{"compound": "GaAlPt2Rh", "space_group": "No. 65", "system": "biaxially strained by +2.4% in the (100) plane", "method": "PBEsol", "density of states N(E) averaged over approximately EF ± 0.2 eV [states/eV per atom]": 0.303, "energy difference ΔE with respect to the unstrained lattice [meV/atom]": 14.85, "mean in-plane normal stress in the tension-positive convention [GPa]": 6.790}
{"compound": "TaRhPtZn", "space_group": "I-4m2", "method": "PET-OMat-S (machine-learned potential)", "heat of formation [eV per atom]": -0.60}
{"compound": "SnS", "space_group": "Amm2", "method": "r2SCAN", "density of states N(E) averaged over approximately EF ± 0.2 eV [states/eV per atom]": 0.042}
{"compound": "Pb2W2S5Se3", "space_group": "No. 156", "method": "r2SCAN+rVV10", "volume per atom [Å³ per atom]": 22.3}